Simulation summary

Q: What does HSE give for Al on La's site next to a vacancy of O in hexagonal La2O3 (P-3m1) (charge -1, spin 1/2, on the O site with 4 La at a mean 2.39 Å, about Cs symmetry, nucleus: La with 7 O at 2.37 to 2.81 Å, 3.91 Å from the atom with the most spin) (remark: hardly checked against measurements for such a metal; the orbital term is left out, and may be large; the isotropic part lacks core polarization)?
A: The smallest-magnitude principal value of the ¹³⁹La hyperfine tensor is -2.71 MHz, the intermediate-magnitude principal value of the ¹³⁹La hyperfine tensor is -9.73 MHz and the eigenvalue of the ¹³⁹La hyperfine interaction tensor with the largest absolute value is -10.9 MHz.